HSE06 predicts that Hg1 O7 Sb2 Sr1 (Imma) has a formation energy of -1.60 eV per atom.
r2SCAN+rVV10 predicts that BiNbO3 (P21) has a formation energy of -2.27 eV per atom.
r2SCAN+rVV10 gives Ge4 Hf1 (Pmma) (no spin) a formation energy of -0.21 eV per atom.
r2SCAN predicts that KAuO2 (Pmmm) has a formation energy of -0.91 eV per atom.
r2SCAN gives Ag2 O5 Si1 (P2_1) a formation energy of -1.12 eV per atom.
r2SCAN+U predicts that vanadium monoxide (P2_12_12) has a formation energy of -1.76 eV per atom. Measurements on VO (face-centred cubic, Fm-3m) find a formation enthalpy of -431.8 kJ/mol (298 K).
r2SCAN predicts that Cu1 La2 N4 Si1 (C2/m) has a formation energy of -1.09 eV per atom.
r2SCAN predicts that Be1 Mn3 Nb3 Si2 (P-62m) has a formation energy of -0.48 eV per atom.
r2SCAN gives c-boron nitride a formation energy of -1.32 eV per atom. In experiments on it, the formation enthalpy is -266.8 kJ/mol (cubic (c-BN), 298 K, fluorine combustion calorimetry).
r2SCAN+rVV10 predicts that Ag1 Bi2 Te4 (P3m1) has a formation energy of -0.19 eV per atom.
r2SCAN predicts that Li2SrCr2Se5 (P-1) has a formation energy of -1.34 eV per atom.
r2SCAN+U predicts that In2 Mo1 O5 (Cc) has a formation energy of -1.91 eV per atom.
r2SCAN gives Hf1 In2 O5 (P2_1/c) a formation energy of -2.53 eV per atom.
r2SCAN predicts that Co3 Ni4 Pt1 (Amm2) has a formation energy of -0.02 eV per atom.
r2SCAN gives Fe5 Ge1 Zr1 (P6_3/mmc) a formation energy of 0.07 eV per atom.
r2SCAN predicts that Al1 Rh1 Sr1 (P2_13) has a formation energy of -0.56 eV per atom.
r2SCAN predicts that aluminum phosphate (P6_222) has a formation energy of -2.85 eV per atom. When AlPO4 (berlinite, P3121) is measured, the formation enthalpy is -1733.4 kJ/mol (298.15 K).
r2SCAN+rVV10 gives Nb1 Sn3 Te5 (Amm2) a formation energy of -0.35 eV per atom.
r2SCAN+rVV10 gives Pd1 Sb3 V3 (C2/m) a formation energy of -0.27 eV per atom.
r2SCAN gives Ca2SiO4 (Pbcm) a formation energy of -3.30 eV per atom. As measured, Ca2SiO4 (β, P21/c) has a formation enthalpy of -3.416 eV/atom (298 K).
r2SCAN gives Mo1 N5 Zr3 (C2/m) a formation energy of -1.50 eV per atom.
r2SCAN predicts that GaHf2O4 (P1) has a formation energy of -3.16 eV per atom.
r2SCAN predicts that Ca1 Pd6 S6 Se2 Ti1 (R-3) has a formation energy of -0.78 eV per atom.
r2SCAN predicts that Co1 Mn1 N2 Sr1 (P4_2/mmc) has a formation energy of -0.39 eV per atom.
r2SCAN+rVV10 predicts that Cu1 Mn1 O1 Se1 (Pc) has a formation energy of -1.07 eV per atom.
r2SCAN+rVV10 predicts that Mg1 Te3 Zr1 (C2/m) has a formation energy of -0.91 eV per atom.
r2SCAN+rVV10 gives O7 Sb1 V1 Zr1 (Cc) a formation energy of -2.51 eV per atom.
r2SCAN+rVV10 predicts that Bi1 O6 Sn1 Y1 (Pna2_1) has a formation energy of -2.15 eV per atom.
r2SCAN+U predicts that La2CuCrO6 (P-1) has a formation energy of -2.73 eV per atom.
r2SCAN gives half-Heusler NbCoSb a formation energy of -0.20 eV per atom.
r2SCAN+rVV10 predicts that As5 Sn1 Ta4 (Cm) has a formation energy of -0.49 eV per atom.
r2SCAN predicts that Co9 Mn1 Si2 Tm5 Zr1 (R3m) (no spin) has a formation energy of -0.27 eV per atom.